[DFT-HSE06] silicon-I, Co_Si center, charge -2, spin 3/2, about Td symmetry, nucleus: Si with 4 Si at 2.35 to 2.36 Å, 5.94 Å from the atom with the most spin, mean of 12 alike (remark: sensitive to the k-mesh; the isotropic part lacks core polarization): ²⁹Si Fermi contact term = -5.09 MHz, anisotropic ²⁹Si hyperfine constant b (A∥ = a + 2b) = -0.51 MHz
[DFT (LDA)] polar orthorhombic (Pca21) HfO2 with In on 6.25% of the cation sites and Nb on 6.25% of the cation sites, mechanically free, single SQS configuration Hf28In2Nb2O64, uniform polarization flip, spacer layers turn polar and polar layers turn into spacers (remark: not checked against measurements): ferroelectric switching barrier = 117.4 meV per formula unit, ΔE between final and initial polarization states, E_final − E_initial, with dopants kept on their original sites = 1.1 meV per formula unit, half of the polarisation reversal 2P_s along the c-axis = 56.9 μC/cm2
[r2SCAN+rVV10//rev-vdW-DF2] COOH* → CO* + OH* on Ru(10-15) (remark: the same calculation in rev-vdW-DF2 missed its lab check): reaction barrier measured from the adsorbed reactant = 0.42 eV
[RPBE] MnP-type nickel monosilicide, diffusion of interstitial fluorine, path: the lowest for long-range travel along one line (remark: a rival form or path lies close; not checked against measurements): pressure derivative of the migration barrier, dE_m/dP = -2.4 Å3, strain derivative of the migration barrier for biaxial strain in the (001) plane (tensile positive) = 14 meV/%, strain coefficient of the migration energy under uniaxial tension along [100] = 18 meV/%
[DFT-r2SCAN] silicon dioxide (space group P3121), trigonal α-quartz lattice, stretched along [10-10], other strains unconstrained: true tensile stress σ at ε = 1% = 0.79 GPa, true tensile stress σ at ε = 2.5% = 1.90 GPa, true tensile stress σ at ε = 5% = 3.76 GPa, true tensile stress σ at ε = 7.5% = 6.21 GPa, true tensile stress σ at ε = 8.8% = 7.98 GPa, true tensile stress σ at ε = 10% = 9.90 GPa
[r2SCAN+rVV10] antipolar o-HfO2 (Pbca) with uncompensated V_O on 3.12% of O sites, in its most stable orientation for a coherent match to the (111) plane of the polar polymorph under -2% biaxial strain, Hf32O62 supercell: average Bader charge per Hf atom = 2.64 e, average Bader charge per O atom = -1.36 e
[HISS] m-hafnia, nearest-neighbor V_O–Zr_Hf pair, at the O site with 4 Hf neighbors (average distance 2.20 Å), spin moment 1 μB in the -1 charge state and 0 μB in the -2 charge state (remark: the spin is unsure; the host also self-traps holes; such values missed their lab check): emission FWHM at 0 K for hole capture in charge state -2 = 0.47 eV
[r2SCAN+rVV10] B2H6 adsorbed on the hydroxylated (10-10) surface of wurtzite ZnO carrying 3.0 terminal OH, 3.0 bridging OH and 3.0 H2O per nm², coverage 0.75 per nm², reacted: 1 of its B on 1 O, rearranged, and in the adsorbate 1 B-H bond opened, and in the surface 1 O-H bond opened and 1 O-H bond formed (remark: not checked against measurements; other products may be lower): adsorption energy of the reacted state relative to the gas-phase molecule (negative if exothermic) = -0.83 eV
[LAK ΔSCF on r2SCAN geometries] a-InGaZnO (In:Ga:Zn = 1:1:2), In atom (neighbours O at 2.06, 2.10, 2.31 and 2.32 Å; H at 1.72 Å; nearest metal Zn at 3.08 Å; 1.72 Å from the defect) at an O vacancy holding one H (charge +1; as H on metal; the missing O was bonded to 2 In and 2 Zn; nearest metals In at 1.9 Å, Zn at 2.5 Å, In at 2.6 Å, Zn at 3.0 Å and Zn at 3.4 Å) (remark: not checked against measurements; a learned potential made the glass; without the cell's charged background, about 0.2 eV higher per unit of positive charge): indium 3d core-level binding energy minus its mean value in the film without defects = 0.21 eV
[ωB97X-D3(BJ)] the gas-phase reaction Ru(tmm)(CO)2 + C6H5OH → RuH(OC6H5)(tmm)(CO)2, second reactant: a molecular model of a phenolic hydroxyl; surface modeled: an oxidised carbon mask, or a resist; tmm: trimethylenemethane: transition-state entropy relative to the separated reactants at 298 K and 1 bar for the triplet pathway = -154.4 J/(mol K), ZPE(TS) − ZPE(separated reactants) for the triplet channel = -23.3 kJ mol⁻¹
[HSE06 at r2SCAN's lattice] alpha-aluminum oxide (space group R-3c), nearest-neighbor N_O–C_O pair, charge -1, C1 symmetry, local vibrational mode: the only one (remark: its lab check passed, but had no case like this): ω_harm = 994 cm⁻¹
[transition-state theory on rev-vdW-DF2//r2SCAN+rVV10] clean (111) surface of copper, reaction Hf(NMe2)4 → Hf(NMe2)3* + NMe2* (Hf(NMe2)4 = tetrakis(dimethylamido)hafnium) at a full inhibitor layer of 1-hexyne (bound by BuCCH → C6H9* + ½ H2; 6.1 per nm²), at a gas pressure of 10 Pa, in a 1.48 nm² simulation cell (remark: not checked against measurements; a surface atom is drawn up, over an unknown barrier; from a constrained structure, not a true saddle; its electronic state is in doubt; with estimated vibrations): Arrhenius activation energy for reaction from the adsorbed state (250 °C) = 4.03 eV, log k (base 10, k in s⁻¹) for the surface reaction from the adsorbed state at 250 °C = -28.9, log10 of the reaction probability at 250 °C = -45.2
[LAK + Boltzmann transport with a constant relaxation time] tetragonal dimolybdenum boride (space group I4/mcm), r2SCAN-relaxed structure (remark: the same calculation in r2SCAN missed its lab check on Hall coefficients for a constant mean free path; the lattice has imaginary phonons at 295 K in one or more functionals): ordinary Hall coefficient R0 at 295 K in a weak field parallel to a (negative for electron-like carriers) = -2.75 ×10⁻¹⁰ m³/C, low-field ordinary RH (295 K, H ∥ c) = -1.91 ×10⁻¹⁰ m³/C, 295 K ordinary Hall coeff. (low field, avg. over directions, − for electrons, + for holes) = -2.47 ×10⁻¹⁰ m³/C
[r2SCAN+rVV10 on rescaled rev-vdW-DF2 geometries] S-doped Mo(110) (one substitutional S in the topmost layer), S moves off-site on relaxation (remark: the same calculation in rev-vdW-DF2 missed its lab check on pure metals): ΔE for host + H2S(g) → host with S replacing one Mo + H2(g) + Mo(s) = -1.74 eV, seg. energy (ref. like site at depth 4.4 Å, negative favors this site) = -3.09 eV
[HSE06 on r2SCAN+rVV10 cells] amorphous SiBCN with 8% H (remark: the glass is a bond-switching model): calculated bandgap including band-tail states = 3.32 eV
[r2SCAN-D4//ωB97X-D3(BJ)] gas-phase dissociation ZnEt(iBu) → ZnEt + iBu (remark: not checked against measurements): dissociation energy at 0 K = 2.69 eV
[LAK on r2SCAN geometries] amorphous In-Ga-Zn oxide (In:Ga:Zn = 2:2:1), In atom (bonded to 5 O; 3.88 Å from the defect) at interstitial H (charge +1; as a hydroxyl; nearest metals In at 2.6 Å, In at 2.8 Å, In at 2.9 Å, In at 3.0 Å and Ga at 3.1 Å) (remark: such values missed their lab check, which had only other elements; a learned potential made the glass): QCC C_Q for In-115 = -203 MHz
[HSE06 ΔSCF on r2SCAN geometries] a-InGaZnO (In:Ga:Zn = 1:2:1), Ga atom (with a share of the trapped electrons; neighbours O at 1.83, 1.90 and 1.91 Å; nearest metal In at 2.64 Å; 2.0 Å from the defect) at an O vacancy (charge 0; the missing O was bonded to 3 In and 1 Ga; nearest metals In at 1.3 Å, Ga at 2.0 Å, In at 2.4 Å, In at 2.5 Å and Zn at 3.1 Å) (remark: not checked against measurements; a learned potential made the glass): gallium 2p core-level binding energy minus its mean value in the film without defects = -0.11 eV
[DFT-r2SCAN] 3.0×10²¹ cm⁻³ Ge-doped SiC (polytype 4H, P63mc, C-site dopant fraction 6.25%), r2SCAN cell dimensions of the dopant-free crystal, periodic neutral dopants, h site 4-fold coordinated by Si, local point group 3m, spin-orbit effects excluded (remark: not checked against measurements; another form is close in energy, and other methods may prefer it): number of itinerant carriers in the host bands per dopant = 0.00
[DFT-HSE06] boron nitride (space group F-43m), nearest-neighbor V_N–As_N pair, ground-state configuration along the migration path (remark: not checked against measurements): ΔV_rel (q = +1, EF = EV) = 11.5 Å3, relaxation volume ΔV_rel of the +1 charge state, Fermi energy at the conduction band edge = 12.0 Å3
[r2SCAN+rVV10] cerium-doped HfO2 in the polar Pca2_1 phase, Ce on 6.25% of cation sites, biaxially strained (-1%) (111) film, single Hf30Ce2O64 SQS, coherent polarization reversal, O-crossing path through Pbcm (cation planes traversed): cell volume per cation at the saddle point = 32.68 Å3, calculated VBM–CBM gap (at the transition state) = 2.34 eV
[r2SCAN+rVV10] Si0.5Ge0.5(100)-(2×1), with one Cl on each dimer atom, etch step (*Ge)2GeCl2 + HCl(g) → (*Ge)GeCl3 + *GeH (HCl breaking the Ge-Ge back bond; once the site has reacted with 1 Cl2), at a site where one Ge atom starts bonded to Cl at 2.14, Cl at 2.25, Ge at 2.43, Ge at 2.53 Å, 1.22 nm² cell (remark: this method missed its lab check on barriers; includes the strain of a crowded layer; one random arrangement of the alloy): intrinsic activation energy (relative to the adsorbed reactant) = 1.23 eV, transition-state energy relative to the separated reactants = 0.95 eV, activation energy of the reverse reaction = 1.68 eV
[ωB97M-V//ωB97X-D3(BJ)] gas-phase dissociative ionization e⁻ + SiEtF → SiF + C2H5⁺ + 2 e⁻ (remark: not checked against measurements): thermodynamic threshold energy at 0 K = 11.07 eV
[DFT-HSE06] Si(001)/SiO2/HfO2 stack, Si atom (bonded to 3 O at 1.62 to 1.67 Å and 1 Si at 2.51 Å; 1.4 Å from the defect's centre; 2.4 Å into the amorphous SiO2 from the Si/SiO2 interface at the channel's upper face) at an O vacancy (charge 0; 2.2 Å into the amorphous SiO2 from the Si/SiO2 interface at the channel's upper face) in a stack (remark: one small model of the interface): ground-state IAO charge of Si = 1.38 e
[HSE06 (partly with r2SCAN force constants) + T-matrix and Boltzmann transport] zinc-blende AlP (space group F-43m), Sn on Al's site, charge +1, no free-carrier scattering (remark: the same calculation in r2SCAN missed its lab check on dopants that give free carriers; the defect's scattering is probably a little low): phononic thermal conductivity at 300 K with 1 × 10¹⁷ defects per cubic centimeter = 105 W/(m K), 300 K lattice thermal conductivity at a defect density of 1E18 cm-3 = 101 W/(m K), κph (T = 300 K, n_def = 1 × 10¹⁹ cm⁻³) = 83.3 W/(m K), phononic thermal conductivity at 300 K with 1 × 10²⁰ defects per cubic centimeter = 46.5 W/(m K), 300 K lattice thermal conductivity at a defect density of 1E21 cm-3 = 15.8 W/(m K)
[DFT-r2SCAN] N on O's site in amorphous InGaZnO4 of low density (4.75 g/cm³), charge -1, as a nitride ion, with N bonded to Ga at 1.85 Å, Zn at 1.95 Å, In at 2.06 Å, Ga at 2.26 Å (remark: a learned potential made the glass): highest harmonic wavenumber of the defect with the host atoms frozen = 770 cm⁻¹, q_Bader of that N = -1.57 e
[r2SCAN on r2SCAN+rVV10 geometries] SiN:H (Si-rich, amorphous, H content 13 at.%, model Si52N56H16), reaction Si-Si + H2O → Si-OH + H-Si of one molecule with one Si-Si bond, for a typical Si–Si bond of 2.34 Å, with 3 N and 1 Si neighbors on the attacked atom and 2 N and 2 Si on the leaving atom, whose other bonds make angles of 98°, 118° and 121° with this bond (remark: barely checked against measurements; the glass is a bond-switching model; probably about 0.2 eV too low, to judge by coupled cluster on molecules; leaves out any barrier to the bond's final parting): saddle-point energy (isolated molecule + pristine glass taken as zero) = 1.87 eV, activation barrier ΔE‡ referenced to the molecule's most stable precursor state at the bond = 0.97 eV
[r2SCAN+rVV10] organosilicate glass (SiCOH) with CH2 as a quarter of its bridges (modelled as Si32C16O48H32), reaction Si-C + HF → Si-F + H-C of one molecule with one Si-C bond, mean over 3 typical bonds (remark: this method missed its lab check on reaction energies; the glass is a bond-switching model): reaction energy ΔE referenced to the isolated molecule and the bare glass, negative if favorable = -0.76 eV
[harmonic transition-state theory on RPBE//rev-vdW-DF2] *AlHF → *AlF + *H on the Al/Rh-terminated RhAl(110) facet (remark: a bond is so stretched that an adsorbate may be little more than its pieces): log10 k_fwd (s⁻¹) at 200 °C = 13.0, log10 k_fwd (s⁻¹) at 300 °C = 13.0, log10 k_fwd (s⁻¹) at 400 °C = 13.0
[DFT-r2SCAN] the Σ27 (115)[1-10] symmetric tilt grain boundary in fcc Al: largest cavity radius, center to nearest nucleus = 2.16 Å
[DFT-r2SCAN] H on O's site in a stack of amorphous HfO2 and amorphous SiO2 between TiN(001) electrodes with 1.7 more O per nm², interface 1 (electrode/a-HfO2), 2.1 Å from the electrode's outer plane, site bound to 2 Hf + 1 Ti, 8.6×10¹³ /cm² (remark: one site in one model; only its sign was checked against measurements): ΔΦe, positive for increasing effective work function = -0.13 eV
[DFT-PBEsol] O-deficient t-HfO2 (P42/nmc) with 3.12% of O sites vacant and uncompensated, fully relaxed Hf32O62 supercell (remark: not checked against measurements): ⟨ε∞⟩ = 5.59